| crystal | symmetry | case | functional | remark | result |
|---|---|---|---|---|---|
| monoclinic HfO2 | - | Ca–N complex (Ca_Hf–N_O), charge +1, spin 1, on the O site with 3 Hf at a mean 2.08 Å, about C1 symmetry, nucleus: Hf with 6 O at 2.04 to 2.20 Å and 1 N at 2.30 Å, 2.3 Å from the atom with the most spin | DD-PBE0 on HSE06 geometries | the isotropic part lacks core polarization | isotropic hyperfine coupling constant of ¹⁷⁷Hf 12.2 MHz; ¹⁷⁷Hf anisotropic hyperfine parameter b (A∥ = a + 2b) 3.55 MHz |
| 4H-SiC | P63mc | S on the C site adjacent to vanadium on the Si site, energetically preferred configuration in each charge state | DD-r²SCAN | not checked against measurements | lowest principal value of the elastic dipole tensor for q = +1, E_F = E_VBM (positive = expansive) 7.7 eV; intermediate principal value of the elastic dipole tensor (positive = expansive) for charge state +1, Fermi level at the VBM 25.2 eV; maximum eigenvalue of the elastic dipole tensor P_ij for q = +1 and E_F = E_VBM (positive = expansive) 25.2 eV |
| hydroxylated (101) face of α-cristobalite (SiO2) bearing 4.9 Q³ silanols per nm² | - | etch step (*O)SiF2(CH3) + HF(g) + H2O(g) → *OH + H2O(g) + SiF3(CH3)(g) (HF breaking the last Si-O back bond, with H2O as the proton's relay), in-plane cell area of 1.63 nm² | HSE06-D3(BJ)//r²SCAN+rVV10 with a ωB97M-V cluster correction | r2SCAN+rVV10 missed its lab check on barriers | ΔE‡ relative to the adsorbed reactants 0.93 eV; saddle-point energy relative to the separated-reactant asymptote -0.37 eV; reverse activation energy relative to the adsorbed products 0.61 eV; overall E_a (max. rise from any state to a later one, incl. desorption) 1.35 eV |
| N2O on Cl-terminated Si0.5Ge0.5(100)-(2×1), with one Cl per dimer atom | - | molecularly adsorbed at 0.82 per nm² | RPBE-D3//r²SCAN+rVV10 | not checked against measurements; one random arrangement of the alloy; at best metastable, as a reacted form is lower in r2SCAN+rVV10 | E_ad (negative values indicate attraction to the surface) -0.04 eV |
| Pca2₁ HfO2 with Y on 6.25% and Nb on 6.25% of the cation sites | - | in-plane lattice fixed to the polar phase's (001) plane at -2% biaxial strain, most stable orientation of this phase, one Hf28Y2Nb2O64 special quasirandom structure | r²SCAN+rVV10 | - | average Bader charge per Y atom 2.25 e; average Bader charge per Hf atom 2.73 e; average Bader charge per Nb atom 2.88 e; average Bader charge per O atom -1.35 e |
| a free-standing (-111) film of 6 cation layers cut from monoclinic (P21/c) Hf0.5Zr0.5O2 | - | Hf and Zr in alternate planes, with 2 H2O taken up on each face, doped with 2 N for O and 1 O vacancy per 44 Å² cell, dopants in the second cation layer at the face with the higher vacuum level before doping | LDA on r²SCAN+rVV10 geometries | not checked against measurements; sensitive to the arrangement of H | change in vacuum level difference upon doping (initially higher-E_vac face minus initially lower-E_vac face) 0.19 eV |
| interstitial oxygen near the interface of SiO2 on Si3N4 | - | in a-SiO2, 5.8 Å from interface 1, nearest neighbours 1 O + 1 Si (q = 0) and 2 Si (q = -2) | HSE06 | one site in one model; one charge is only metastable; the defect moves or rebonds away from this site; its depth differs with its charge; this method missed its lab check | (-1/-2) charge transition level above the VBM of amorphous Si3N4 -0.44 eV; conduction band minimum of amorphous Si3N4 minus the (-1/-2) charge transition level 4.89 eV; (-1/-2) charge transition level above the VBM of amorphous SiO2 1.94 eV; conduction band minimum of amorphous SiO2 minus the (-1/-2) charge transition level 5.53 eV |
| reaction AlH(CH3)2* → Al(CH3)2* + H* on Al-terminated γ-TiAl(110) precovered with 8.8 Cl per nm² | - | A = 1.37 nm² | RPBE//rev-vdW-DF2 | the surface itself rearranges; the layer rearranges into a lower form than its reference; an adsorbed state may be short-lived; the layer has a lower arrangement that the search missed; counts from the reactant's rearranged layer; the top may be too high, as its layer is in a higher form than the reactant's; the search may have missed a lower arrangement of the layer; may include a further rebuilding of the surface; the layer is metastable | reverse E_a relative to isolated adsorbed products 0.67 eV |
| MgZnO2 | Pmc21 | interstitial Al, an ordered alloy | r²SCAN with HSE06 band edges | a lower state may be missing; an unsure finite-size correction; such peaks were too low in GaN | luminescence band maximum for radiative capture of a hole by the defect with charge +1 1.73 eV |
| GaN | P63mc | Y on Ga's site at the perfect basal screw dislocation, Burgers vector 1/3⟨11-20⟩, line along ⟨11-20⟩, core structure: shuffle set, in the middle of a six-membered ring, one defect per 12.7 Å of line | HSE06 on r²SCAN geometries | the same calculation in r2SCAN missed its lab check in Si | E_b to the dislocation (E_b > 0 attractive), E_F − E_VBM = 0.16 eV 1.72 eV; E_b to the dislocation (E_b > 0 attractive), E_F − E_VBM = 2.98 eV 1.72 eV |
| bare GaAs(001)-c(4×4) (β structure) | - | neutral Cd atom on Ga's site, surface supercell of 1.28 nm² | rev-vdW-DF2//r²SCAN+rVV10 | r2SCAN+rVV10 missed its lab check; may include the trapping of the dopant's carrier | E_seg from atomic layer 9 to atomic layer 3 (negative if favourable) -0.20 eV; E_seg from atomic layer 9 to atomic layer 5 (negative if favourable) 0.00 eV; seventh-layer segregation energy relative to the ninth atomic layer (negative if favorable) -0.05 eV |
| Sb substituting for Si at the coincidence interface of Si-terminated NiSi2(111) with O-terminated α-quartz SiO2(0001) | - | most stable site, one solute atom per 0.88 nm², matched at 7:4 surface cells, rotated by 19.1°, SiO2 strained by 2.4% and 2.4% | r²SCAN | an idealized interface, with no sites tried inside the SiO2; the partner has distorted | solute-to-nearest-Ni distance for the Sb solute 2.55 Å; solute-to-nearest-Si distance for the Sb solute 2.94 Å; solute-to-nearest-O distance for the Sb solute 3.28 Å; QTAIM charge of the Sb solute 0.29 e; Sb solute Voronoi volume 24.5 Å3 |
| β-Si3N4(0001) with 6.0 NH2 and 6.0 NH per nm², then modified (NH2 replaced by Br: 0.7 per nm²) | - | recoil ejection of Br from the surface, Br recoil perpendicular to and away from the surface, site 0.28 Å below the outermost atom, 1 Br–Si surface bond, cell area 1.50 nm², 0 K | r²SCAN molecular dynamics | not checked against measurements; it probably comes clear as an ion, and the cost of making it neutral is counted; from the kinematics of one elastic head-on hit from behind, so not a sputtering threshold | He ion energy required to give the threshold recoil in a head-on elastic collision 32.0 eV; Ne ion energy required to give the threshold recoil in a head-on elastic collision 9.02 eV; Ar ion energy required to give the threshold recoil in a head-on elastic collision 6.54 eV; Kr ion energy required to give the threshold recoil in a head-on elastic collision 5.81 eV; Xe ion energy required to give the threshold recoil in a head-on elastic collision 6.18 eV; threshold incident electron energy E_th for knock-on ejection 180 keV |
| clean C54-TiSi2(001) slab | - | F atom (bonded to Ti of the surface) of reacted TaF5 (split into F4Ta (on Si and Ti) and F (on Ti)), adsorbed at an areal density of 0.64/nm² | r²SCAN+rVV10 | the thin slab distorts; the surface is metastable, as it has a lower form; other products may be lower | F–Ti(surf) bond length 1.79 Å; Δz above the uppermost heavy atom of the adsorbate-free surface 1.9 Å |
| isolated Ne atom on a freestanding graphene monolayer with a single C vacancy defect | - | - | RPBE-D3(0) on r²SCAN+rVV10 geometries | r2SCAN+rVV10 missed its lab check on the few such cases measured | ΔE_ads in the physisorption well (negative when bound) -0.033 eV |
| low-density a-InGaZnO4 (ρ = 5.24 g/cm³) | - | In atom (with a share of the trapped electrons; neighbours O at 2.07, 2.22, 2.50 and 2.51 Å; nearest metal Zn at 2.54 Å; 1.91 Å from the defect) at an O vacancy with one H 2.5 Å away (charge -1; as H on metal; the missing O was bonded to 1 In and 2 Zn; the metals nearest to the vacant site are Zn at 1.2 Å, In at 1.9 Å, Zn at 2.8 Å, Ga at 3.1 Å and Ga at 3.4 Å) | r²SCAN | such values missed their lab check, which had only other elements; a learned potential made the glass; metals trap two of the electrons, and in HSE06 such forms are almost never as stable as charge +1 | C_Q(¹¹⁵In) -542 MHz; quadrupolar asymmetry 0.65 |
| α-Ga2O3 (R-3c) with H on 2.08% of the O sites (1.3×10²¹ cm⁻³) | - | periodic array of neutral dopants, at the undoped r2SCAN lattice, no spin-orbit coupling | TASK on r²SCAN geometries | not checked against measurements; the Fermi level is uncertain | penetration of the Fermi level into the conduction band 0.788 eV |
| alpha-SnO | P4/nmm | H–H complex (H_i–H_i), charge +2, C1 symmetry, local vibrational mode: the 6th highest of 6, a bend or wag of H across its bond to O | r²SCAN | the structure may be metastable in r2SCAN | harmonic vibrational frequency 723 cm^-1; harmonic vibrational frequency with ¹⁸O substituted for ¹⁶O at an O site 0.98 Å from the defect H atom 722 cm^-1 |
| AlAs | - | Al on the As site, net magnetization 2 μB (q = 0), 1 μB (q = -1) | DD-r²SCAN | - | generalized coordinate change ΔQ, charge states 0/-1 2.72 amu^½ Å; largest shift in atomic position between the relaxed 0 and -1 charge states 0.20 Å |
| non-crystalline Ga-Zn oxide of metal composition Ga:Zn = 2:1 | - | O atom (bonded to 2 Ga and 1 Zn; 3.34 Å from the defect) at interstitial H (charge -1; as H on metal; nearest metals Ga at 1.6 Å, Zn at 2.1 Å, Zn at 2.8 Å, Ga at 2.9 Å and Zn at 3.5 Å) | r²SCAN | not checked against measurements; a learned potential made the glass; usually not the lowest form at this charge; includes a lasting rearrangement of the glass; without the cell's charged background, about 0.2 eV higher per unit of positive charge; with the core hole its sign may differ | initial-state O 1s core-level shift (CLS) from the mean O binding energy in the defect-free film -0.54 eV; initial-state oxygen 1s core-electron binding energy minus that of the same atom without the defect -0.04 eV |
| Ti | P63/mmc | unsupported (0001) film with a thickness of 2.32 nm, made, thickness of 10 atomic planes | r²SCAN | magnetic here, unlike the bulk, perhaps spuriously; functionals differ widely on its moments | maximum atomic magnetic moment 0.91 μB; algebraically smallest magnetic moment on any atom (largest moment defined as positive) -0.27 μB; summed site magnetic moments Σm_i per 10-atom cell 1.40 μB |
| an O vacancy near the interface of amorphous HfO2 on amorphous Al2O3 | - | 3.0 Å into the amorphous Al2O3 from interface 1, at a site bonded to 3 Al | HISS | one site in one model; a metastable level in HSE06; the glass itself may hold the carrier; not converged with the cell's size; a lower structure may be missing; the same calculation in HSE06 missed its lab check | (+2/+1) charge transition level above the VBM of amorphous HfO2 5.38 eV |
| ZrB2 | P6/mmm | C at a vacancy trap on the B sublattice, C adjacent to 3 B, counting the cost of creating the vacancy, diamond as C source, pure B as sink for the removed atom | PBEsol on rescaled r²SCAN geometries | not checked against measurements | E_sol (no ZPE) 1.66 eV |
| an intermediate of the gas-phase ligand exchange CuCl + Ga(CH3)3 → Cu(CH3) + Ga(CH3)2Cl | - | singlet, with both the old and the new bonds | ωB97X-D3(BJ) | - | Ga–Cl distance (bond formed in the reaction) 2.52 Å; bond order (Mayer) of the Ga–Cl bond formed on going from reactants to products 0.39 |